r2SCAN+rVV10 with HSE06 band edges gives Vac<sub>Cd</sub> in Cd4 S2 Se1 Te1 [No. 121] (Δμ at the growth limit of lowest defect ΔH<sub>f</sub>) a formation energy with Fermi level at valence band top (charge +4) of 2.17 eV, a formation energy with Fermi level at valence band top (charge +3) of 1.70 eV, a formation energy with Fermi level at valence band top (charge +2) of 1.39 eV, a formation energy with Fermi level at valence band top (charge +1) of 2.28 eV, a formation energy with Fermi level at valence band top (charge 0) of 2.14 eV and a formation energy with Fermi level at valence band top (charge -1) of 2.80 eV.
r2SCAN with HSE06 band edges predicts that Al<sub>Mg</sub> in MgSiO<sub>3</sub> ilmenite (Δμ at the growth limit of lowest defect ΔH<sub>f</sub>) (remark: further charges may be stable) has a formation energy with Fermi level at valence band top (charge +1) of -3.81 eV and a formation energy with Fermi level at valence band top (charge -1) of 12.12 eV.